When alpha-NaOH [Cmcm] (-1.5% uniaxial strain along [100], other dimensions held) is calculated with DFT (PBE), the average distance from each atom to its closest neighbor is 1.427 angstrom, the min. Na–1NN distance is 2.341 angstrom and the longest Na–X distance (X = first-shell neighbor) is 2.429 angstrom.
When SbAs [R3m] (+4.5% shear strain between [11-20] and [0001]) is calculated with DFT (r2SCAN), the average distance from each atom to its closest neighbor is 2.721 angstrom, the min. As–1NN distance is 2.721 angstrom and the longest As–X distance (X = first-shell neighbor) is 2.739 angstrom.
We ran DFT (PBEsol) on hexagonal CdSe$_2$Zn [#186] (+3% biaxial strain in the (0001) plane, other dimensions held) and found that its average distance from each atom to its closest neighbor is 2.536 angstrom, its min. Se–1NN distance is 2.470 angstrom and its longest Se–X distance (X = first-shell neighbor) is 2.664 angstrom.
We ran DFT (LDA) on hexagonal Ba$_2$CsI$_2$P [#187] (+2.25% shear strain between [0001] and [11-20]) and found that its average distance from each atom to its closest neighbor is 3.367 angstrom, its min. P–1NN distance is 3.146 angstrom and its longest P–X distance (X = first-shell neighbor) is 3.180 angstrom.
When PbSnO2 [R3m] (+3% biaxial strain in the (0001) plane, other dimensions held) is calculated with DFT (PBE), the average distance from each atom to its closest neighbor is 2.251 angstrom, the min. Pb–1NN distance is 2.473 angstrom and the longest Pb–X distance (X = first-shell neighbor) is 2.473 angstrom.
When W3Mo2Si10 [C2/m] (+1% uniaxial strain along [001], other dimensions held) is calculated with DFT (PBEsol), the average distance from each atom to its closest neighbor is 2.594 angstrom, the min. Si–1NN distance is 2.583 angstrom and the longest Si–X distance (X = first-shell neighbor) is 2.643 angstrom.
We ran DFT (PBEsol) on monoclinic LaNbO$_4$ [#13] (on the lattice of YNbO4) and found that its average distance from each atom to its closest neighbor is 1.953 angstrom and its average nearest-neighbor distance at the 8-coordinate La site is 2.374 angstrom.
We ran DFT (PBE) on In2ScAlN4 [Cm] (on the lattice of In2GaAlN4) and found that its average distance from each atom to its closest neighbor is 1.992 angstrom and its average nearest-neighbor distance at the 4-coordinate Sc site is 2.065 angstrom.
When orthorhombic Hf$_3$N$_4$Zr [#65] (on the lattice of Hf3TiN4) is calculated with DFT (PBEsol), the average distance from each atom to its closest neighbor is 2.209 angstrom and the average nearest-neighbor distance at the 6-coordinate Zr site is 2.243 angstrom.
When Fe6CoPt5 [P4/mmm] (on the lattice of Fe6CoNi5) is calculated with DFT (PBEsol), the average distance from each atom to its closest neighbor is 2.450 angstrom and the average nearest-neighbor distance at the 12-coordinate Pt site is 2.489 angstrom.
We ran DFT (PBEsol) on 4H-BaRuO3 [P63/mmc] (+3% biaxial strain in the (0001) plane, other dimensions held) and found that its average distance from each atom to its closest neighbor is 2.183 angstrom, its min. O–1NN distance is 1.995 angstrom and its longest O–X distance (X = first-shell neighbor) is 2.009 angstrom.
When tetragonal CuNi [#141] (+2.25% biaxial strain in the (001) plane, other dimensions held) is calculated with DFT (PBE), the average distance from each atom to its closest neighbor is 2.543 angstrom, the min. Ni–1NN distance is 2.543 angstrom and the longest Ni–X distance (X = first-shell neighbor) is 2.585 angstrom.
We ran DFT (PBEsol) on alpha-TeO2 [P41212] (remark: doubtful) and found that its average distance from each atom to its closest neighbor is 1.918 angstrom.
When monoclinic Mo$_3$N$_8$W$_5$ [#12] (+2.4% uniaxial strain along [001], other dimensions held) is calculated with DFT (PBE), the average distance from each atom to its closest neighbor is 2.206 angstrom, the min. N–1NN distance is 2.199 angstrom and the longest N–X distance (X = first-shell neighbor) is 2.231 angstrom.
We ran PBE+D3(BJ) on ZrPbTe4 [Cmc21] (on the lattice of ZrGeTe4) and found that its average distance from each atom to its closest neighbor is 2.866 angstrom and its average nearest-neighbor distance at the 4-coordinate Pb site is 2.914 angstrom.
When AlTiNbO6 [P42nm] (+3% uniaxial strain along [110], other dimensions held) is calculated with DFT (PBEsol), the average distance from each atom to its closest neighbor is 1.935 angstrom, the min. O–1NN distance is 1.892 angstrom and the longest O–X distance (X = first-shell neighbor) is 2.047 angstrom.